Q: What does HSE06 hybrid DFT give for Cu2SiO3 in Cmc21, No. 36?
A: The computed E_gap is 2.97 eV.

Q: What does r2SCANh give for HgAl3BiSb2Te in Pmm2, No. 25?
A: The formation enthalpy is -0.21 eV atom⁻¹.

Task: estimate the r2SCANh result for LaAg2Ti2NbO9 in Fmmm, No. 69.
Answer: computed E_gap 2.67 eV

Q: What does r2SCAN meta-GGA give for Sc3B4O in R-3m?
A: The mass per unit volume is 3.93 g/cm3, the energy above the convex hull of competing phases is 1 meV/atom, the cohesive energy per atom is 6.47 eV atom⁻¹ and the electronic DOS g(E_F) is 0.24 per eV per atom.

Task: estimate the r2SCAN, with a whole hole result for Cu2(NH3)4SO4 in I-4, No. 82.
Answer: O K-edge XANES first-peak cross section (full core hole) 2.017 Mb, photon energy of the first O K-edge NEXAFS peak (FCH) 535.5 eV, energy of the first inflection in the oxygen K-edge XANES in the full core-hole (FCH) approximation 535.0 eV and energy of the strongest O K-edge peak (full core hole) 536.5 eV

Q: What does DD-RSH-CAM with spin-orbit coupling give for KNaTa2O6 in Fm-3m, No. 225?
A: The computed E_gap is 4.60 eV.

Task: estimate the HSE06 hybrid DFT result for ZnBe2Te3 in P3m1, No. 156.
Answer: computed min. direct gap 3.33 eV

Task: estimate the anisotropic Eliashberg theory in PBEsol result for Pd4Cu2AgH3 in I4mm, No. 107.
Answer: T_c obtained by solving the anisotropic Eliashberg equations 0.3 K

Task: estimate the HSE06 hybrid DFT result for SrZnBiH in P4/nmm, No. 129.
Answer: total magnetic moment per atom 0.00 μB/atom

Q: What does r2SCAN meta-GGA give for KAu5(30-31) surface in P6/mmm, No. 191?
A: The surface energy σ is 0.76 J m-2.

Q: What does r2SCAN meta-GGA give for CoAu2AlO4 in P2/m?
A: The atomic volume is 11.0 Å3/atom.

Q: What does r2SCAN meta-GGA give for ScInO(10-11) surface in R-3m, No. 166?
A: The surface energy σ is 0.82 J m-2.

Q: What does HSE06 hybrid DFT give for Ba2GaNbN4 in C2/c?
A: The computed E_gap is 2.56 eV.

Task: estimate the r2SCAN meta-GGA result for CuGe2(211) surface in Fm-3m, No. 225.
Answer: workfunction 4.54 eV

Task: estimate the r2SCAN meta-GGA result for NaNi2AlO6 in C2/m.
Answer: atomic volume 11.3 Å3/atom

Q: What does Boltzmann equation in PET-OMat, on a structure that the potential relaxed and DFT didn't give for GaV2O4F in C2/m (temperature: 300) (remark: without scattering by spins)?
A: The κ_lat along the b axis at 300 K from the phonon Boltzmann equation with a machine-learned potential is 26.44 W/m-K and the c-axis phonon thermal conductivity κ_ph at T = 300 K (Boltzmann transport equation, MLFF) is 4.91 W/m-K.

Q: What does r2SCAN meta-GGA give for La2NiN2 in I4/mmm, No. 139?
A: The mass per unit volume is 7.11 g/cm3, the energy above the convex hull of competing phases is -27 meV/atom, the cohesive energy per atom is 5.67 eV atom⁻¹ and the electronic DOS g(E_F) is 0.18 per eV per atom.

Task: estimate the r2SCAN+rVV10 result for RbNbS2 in P63/mmc, No. 194.
Answer: mass per unit volume 4.81 g/cm3, energy above the convex hull of competing phases 32 meV/atom and cohesive energy per atom 4.81 eV atom⁻¹

Q: What does HSE06 hybrid DFT give for BaMgAsH in P4/nmm (temperature: 300)?
A: The c-axis lattice thermal conductivity at 300 K from the Boltzmann transport equation with HSE06 is 2.62 W/m-K.

Task: estimate the r2SCAN meta-GGA result for the (130) surface of Zn3V2O8 in Cmce.
Answer: surface energy σ 0.69 J m-2

Task: estimate the Boltzmann equation in PET-MAD, on a structure that the potential relaxed and DFT didn't result for BaCd2P2 in P-3m1, No. 164 (temperature: 300).
Answer: average phonon thermal conductivity at 300 K from Boltzmann transport with an ML potential 5.62 W/m-K, largest eigenvalue of the κ_l tensor at 300 K (MLIP + BTE) 5.98 W/m-K, LTC in the most thermally resistive direction at 300 K from the phonon Boltzmann equation with MLIP force constants 4.90 W/m-K, MLIP-based Boltzmann-transport lattice thermal conductivity anisotropy (highest/lowest direction) at 300 K 1.22, κ_L,avg (300 K, isotopically pure, BTE, MLIP) 5.88 W/m-K and mean frequency-normalised phonon linewidth at 300 K from MLIP-based Boltzmann transport 1.11 %

Q: What does rev-vdW-DF2 give for Y3Ge2C12 in P-3m1, No. 164?
A: The total magnetic moment per atom is 0.00 μB/atom.

Task: estimate the r2SCAN meta-GGA result for ScCoAlSi in Cmc21, No. 36.
Answer: mass per unit volume 4.51 g/cm3, energy above the convex hull of competing phases 56 meV/atom, cohesive energy per atom 4.90 eV atom⁻¹ and electronic DOS g(E_F) 0.38 per eV per atom

Q: What does DFT (PBEsol) give for WRe(001) surface in P4/nmm, No. 129?
A: The workfunction is 4.37 eV.